Calculated properties

Al-Mg-Na-O glass (cation ratio Al:Mg:Na = 62:23:15) / r²SCAN (remark: a learned potential made the glass) / static dielectric constant 7.744
germanium-tellurium-selenium glass (17 at.% Ge, 15 at.% Te and 68 at.% Se) / r2SCAN+rVV10 (remark: a learned potential made the glass) / mean Born charge (Ge) 2.46 e / mean Born charge (Se) -0.77 e / mean Born charge (Te) 0.72 e